Within GFN1-xTB (tight binding), ordered Sn0.5Ge0.5 (P63mc) (+0.8% [11-20] uniaxial strain) is found to have an atomic volume of 28.4 Å³ per atom.